1. gallium mononitride, Ge-vacancy pair (Ge(Ga)–V(Ga)), charge +1, spin 3/2, about C1 symmetry, nucleus: Ga with 4 N at 1.93 to 1.94 Å, 3.89 Å from the atom with the most spin, mean of 3 alike: PBEsol on HSE06 geometries (remark: the ground state is unsure) e²qQ/h for ⁶⁹Ga 10.3 MHz, spin-up minus spin-down electron count in the atom's Voronoi cell -0.001 electrons